Computed values

* Tl3Y3HfS8 (space group R-3m): r2SCAN+rVV10 E above hull 8 meV/atom, cohesion energy 5.17 eV/atom, ρ 5.48 g/cm³, SOC-corrected formation energy -1.710 eV/atom
* triclinic CoCl₃F₄ (space group P-1): HSE06 hybrid DFT computed band gap 0.49 eV
* CuAlGeS4 (space group I-4): r2SCAN meta-GGA first-order pressure coefficient of the electronic gap 8.6 meV/GPa, computed volume deformation potential of the band gap a_V -0.43 eV, computed direct-gap volume deformation potential a_V -0.77 eV, bulk modulus (K) 50.4 GPa
* tetragonal VTiH₄ (space group P4/mmm): r2SCAN meta-GGA principal component of the electric field gradient at the titanium site 0.76 ×10²¹ V/m², η_Q(Ti) 0.00, size of the Ti NMR quadrupolar coupling C_Q 4.51 MHz, highest ν_NQR(Ti) 0.967 MHz, principal component of the electric field gradient at the vanadium site -0.58 ×10²¹ V/m², η_Q(V) 0.00